1. Si₂GeP₃, two-dimensional crystal: PET-OMAD-S (machine-learned potential) formation energy per atom -0.08 eV per atom
2. CoNiGeSi in #4: DFT (PBE) formation energy per atom -0.30 eV per atom